Simulation summary

Formula	Space group	System	Functional	Remark	Result
monoclinic hafnia	-	Pd_Hf center, q = -2	r2SCAN	-	Bader charge of one Hf atom 3.1 Å from the defect center 2.63 e; Bader charge of one O atom 3.2 Å from the defect center -1.30 e; Hf Bader charge averaged over 2 atoms located 3.5 Å from the center of the defect 2.63 e; Hf Bader charge averaged over 2 atoms located 3.6 Å from the center of the defect 2.65 e; Bader charge of one Hf atom 4.0 Å from the defect center 2.62 e; Bader charge of one Hf atom 4.1 Å from the defect center 2.65 e
atomic Al adsorbed on Al-terminated Al3Ta(110)	-	-	rev-vdW-DF2	-	Bader charge on the adsorbate (net) 0.01 e; ΔΦ upon adsorption (1 adsorbate per 1.4 nm²) 0.08 eV; ω_max of the adsorbate (harmonic) 202 1/cm
gaseous GaMe2(iBu)	-	name: isobutyldimethylgallium	binary-encounter-Bethe (BEB) theory on Hartree-Fock orbitals with an ωB97M-V threshold	not checked against measurements	maximum of the total ionization cross section σ_ion(E) for electron collisions 19.8 Å²; incident electron energy at maximum ionization cross section 74 eV
amorphous SiO2 with 4.1 OH/nm²	-	reaction O-H* + HBpin → O-B(pin)* + H2 (HBpin = pinacolborane), supercell area of 1.45 nm²	rev-vdW-DF2//r2SCAN+rVV10	not checked against measurements; one patch of a glass that a learned potential made; the slab has a lower form	reaction energy from the separated reactants to the adsorbed products -0.91 eV; reaction energy from the separated reactants to the separated products -0.84 eV; reaction energy for desorption of the gaseous product 0.07 eV
CaCu5-type Cu5Y	-	r2SCAN-optimized geometry	HSE06 + Boltzmann transport with a constant mean free path	the same calculation in r2SCAN missed its lab check; so anisotropic that a polycrystal's value can lie far from the mean	295 K ordinary Hall coeff. (low field, B along a, − for electrons, + for holes) -0.936 ×10⁻¹⁰ m³/C; normal Hall coefficient at 295 K in a weak magnetic field parallel to c (negative for n-type conduction) -3.64 ×10⁻¹⁰ m³/C; directional mean of the ordinary Hall coefficient for ωcτ ≪ 1 at 295 K (RH < 0 for electrons) -1.84 ×10⁻¹⁰ m³/C
substitutional I at the Si site 2.1 Å below the Ru/Si-terminated CsCl-type RuSi(110) surface	-	-	rev-vdW-DF2	this method missed its lab check on pure metals	I-for-Si substitutional energy with μ(I) = E(HI, gas) − ½E(H2, gas) and μ(Si) = E(solid Si) per atom 4.88 eV; ΔE_seg (this site minus the equivalent site at 4.2 Å depth) -0.04 eV
orthorhombic copper disulfide (CuS2)	Pnnm, orthorhombic	DFT-r2SCAN optimised structure, c0 < a0 < b0	PBEsol + Boltzmann transport with a constant relaxation time	the same calculation in r2SCAN missed its lab check on Hall coefficients for a constant mean free path	295 K ordinary Hall coeff. (low field, B along a, − for electrons, + for holes) 1.69 ×10⁻¹⁰ m³/C; normal Hall coefficient at 295 K (low field along b, negative for n-type conduction) 2.02 ×10⁻¹⁰ m³/C; normal Hall coefficient at 295 K in a weak magnetic field parallel to c (negative for n-type conduction) 2.91 ×10⁻¹⁰ m³/C; directional mean of the ordinary Hall coefficient for ωcτ ≪ 1 at 295 K (RH < 0 for electrons) 2.21 ×10⁻¹⁰ m³/C
perovskite-phase SrTiO3 with 1 calcium substituted for titanium and 1 oxygen vacancy for every 8 formula units	-	most stable of the configurations tested, unstressed, P1 space group	r2SCAN+rVV10	not checked against measurements	fraction of O character at the top of the valence band 0.95; Ti-projected weight of the conduction band edge 0.93; O-projected weight of the conduction band edge 0.05
the aqueous equilibrium [In(CH3N5)(OH)(H2O)4]²⁺ + CH2N5⁻ ⇌ [In(CH2N5)(CH3N5)(OH)(H2O)3]⁺ + H2O	-	ligand, in any protonation state: 5-aminotetrazolate	ωB97M-V/C-PCM//B3LYP-D4 with no outer waters	the same calculation in ωB97M-V/SMD missed its lab check	log10 of the complex formation constant at 25 °C 10.8
bare Si(100), with buckled dimers (p(2×2))	-	reaction Si3H8 → SiH2(SiH3)* + SiH3*, 1.18 nm² cell	r2SCAN+rVV10	not checked against measurements	reaction energy from the separated reactants to the adsorbed products -2.82 eV
SiF3-NHSi(OH)3 + HF reaction in water (Si–N bond breaking, silicon nitride cluster model)	-	extra explicit waters: 3, etchant: 1 M, mechanism: associative	B3LYP-D4/C-PCM	this method missed its lab check; ωB97M-V's Si-N barriers are far below those from measured etch rates	Gibbs free energy increase at 25 °C between the two points that define the ωB97M-V barrier 29.2 kJ mol⁻¹
amorphous Ga-Zn oxide (Ga:Zn = 1:1)	-	Ga atom (with a share of the trapped electrons; neighbours O at 1.88, 1.90 and 1.98 Å; nearest metal Zn at 2.33 Å; 4.4 Å from the defect) at interstitial H (charge -1; as a hydroxyl; nearest metals Zn at 2.3 Å, Ga at 2.3 Å, Ga at 2.5 Å, Ga at 3.2 Å and Zn at 3.3 Å)	LAK ΔSCF on r2SCAN geometries	not checked against measurements; a learned potential made the glass; it may ionize in a larger cell; metals trap two of the electrons, and in HSE06 such forms are almost never as stable as charge +1; includes a lasting rearrangement of the glass; without the cell's charged background, about 0.2 eV higher per unit of positive charge	ΔBE(Ga 2p) relative to the Ga mean in the defect-free film -0.96 eV
orthorhombic Re2Sc5C7	Cmmm, orthorhombic	DFT-r2SCAN optimised structure, c0 < a0 < b0	r2SCAN + spin-orbit coupling	-	Fermi velocity averaged over the Fermi surface 4.92 ×10⁵ m/s
an O vacancy with added F near the interface of amorphous Al2O3 on bixbyite In2O3(001)	-	7.3 Å into the bixbyite In2O3 from interface 1	HSE06	one site in one model; shallow levels aren't counted	stable defect charge q over the entire band gap of bixbyite-type In2O3 1 e
amorphous InGaZnO4 with a low mass density of 5.53 g cm⁻³	-	O atom (bonded to 1 Ga and 2 Zn; 3.54 Å from the defect) at an O vacancy holding one H (charge -1; as H on metal; the missing O was bonded to 1 In, 2 Ga and 1 Zn; nearest metals Ga at 1.8 Å, In at 2.5 Å, Ga at 2.5 Å, Zn at 2.7 Å and Zn at 2.9 Å)	HSE06 on r2SCAN geometries	such values missed their lab check; a learned potential made the glass; it may ionize in a larger cell; metals trap two of the electrons, and in HSE06 such forms are almost never as stable as charge +1; includes a lasting rearrangement of the glass	NQCC C_Q for ¹⁷O -4.91 MHz
Ga–O bond-breaking reaction between the Ga silicate model cluster [Ga(OH)3-OSi(OH)3]⁻ and HF2⁻ in aqueous medium	-	explicit solvation by 3 further H2O, 1 mol dm⁻³ etchant, mechanism in which the metal first coordinates the new ligand	PBE0-D3(BJ)/SMD//B3LYP-D4	this method missed its lab check; continuum solvation is poor at so high a charge; the metal has fewer neighbors than in many solids, so may react far more easily than its film; the metal may hold too few waters; ωB97M-V's barriers on metals are below measured ones; forms with a further bridge, which can be much lower, were left out	activation free energy at 25 °C (largest rise from the reactants or any earlier minimum) 43.3 kJ mol⁻¹; log10 of the pseudo-first-order Eyring rate constant per bond in s⁻¹ at 25 °C and 1 mol/L etchant 5.2
the gas-phase dissociative ionization e⁻ + AlBr3(py) → AlBr3⁺ + pyridine + 2 e⁻	-	py: pyridine	ωB97M-V//ωB97X-D3(BJ)	not checked against measurements	thermodynamic energy threshold E_thr at 0 K 12.14 eV
amorphous In-Ga-Zn oxide (In:Ga:Zn = 2:3:1)	-	In atom (neighbours O at 2.07, 2.13, 2.16, 2.29, 2.34, 2.35 and 2.63 Å; nearest metal In at 3.20 Å; 5.88 Å from the defect) at an O vacancy (charge +1; the missing O was bonded to 2 In, 1 Ga and 1 Zn; nearest metals Zn at 1.6 Å, In at 1.9 Å, In at 2.4 Å, Ga at 2.6 Å and Ga at 3.7 Å)	HSE06 on r2SCAN geometries	not checked against measurements; a learned potential made the glass; it may ionize in a larger cell; this method's Ga and In couplings were 30 to 70% too small in two measured radicals; the isotropic part lacks core polarization; this form is never the stable one in HSE06	a_iso(¹¹⁵In) 69.5 MHz; ¹¹⁵In hyperfine interaction along the principal axis of weakest coupling 68.3 MHz; second-strongest principal hyperfine coupling to the indium-115 nucleus 68.4 MHz; largest-magnitude eigenvalue of the In-115 hyperfine matrix 71.7 MHz
gaseous WF3	-	name: tungsten trifluoride	ωB97M-V//ωB97X-D3(BJ)	a ground state's spin is unsure	W 5d character of the orbital vacated on vertical ionization 80 %; F 2p character of the orbital vacated on vertical ionization 16 %; r_rms (ionized orbital, vertical ionization) 1.2 Å
elementary step CH2NC* + O* → CHNC* + OH* on Ru(0001)	-	-	rev-vdW-DF2	-	transition-state C–H bond length for the bond being broken 1.39 Å; transition-state H–O distance for the bond being formed 1.35 Å; ν‡ (magnitude of the imaginary frequency, fixed slab) 1541 1/cm; q_Bader(ads) at the TS -1.40 e; ZPE(TS) − ZPE(reactant state) -0.18 eV
the gas-phase dissociative electron attachment e⁻ + TaF4(OH) → TaF3(OH)⁻ + F	-	-	ωB97M-V//ωB97X-D3(BJ)	not checked against measurements	thermodynamic energy threshold E_thr at 0 K 4.44 eV
bare Cu(111)	-	HfCl4 adsorbed on a full inhibitor layer of acetylacetone (enol) (bound by Hacac → C5H7O2* + ½ H2; 2.7 per nm²), less one molecule per cell,, 1.48 nm² cell	optB88-vdW//r2SCAN+rVV10	not checked against measurements; its electronic state is in doubt; the inhibitors move aside, over an unknown barrier	energy of molecular adsorption, with negative values meaning bound -2.00 eV
a shorted capacitor of wurtzite Al0.67Sc0.33N (0001) between Al(111) electrodes	-	8 cation planes thick, ordered alloy with zigzag chains of the rarer cation, fcc Al strained to fit the film, abrupt single-domain model, with 1 N removed and 1 O added for each outermost cation at its top interface, polarized away from the top interface, at the interface that the polarization points toward	r2SCAN+rVV10	not checked against measurements	distance between the film's outermost cation plane and the first electrode plane 2.68 Å; Δz_buckling (first electrode layer) 0.06 Å; areal charge density σ of the nearer electrode half from Bader analysis -3.14 e/nm²; avg. Bader charge, outermost film N -2.24 e; max. height of film N above the film's terminating cation layer -0.52 Å
orthorhombic silicon carbodiimide nitride (Si2CN4)	Aea2, orthorhombic	Ge_C center	G0W0@r2SCAN + r2SCAN relaxation energies	the host's gap may be too narrow; not converged with the cell's size; not checked against measurements	(0/−) charge transition level above the VBM 3.31 eV; (−/2−) charge transition level above the VBM 4.64 eV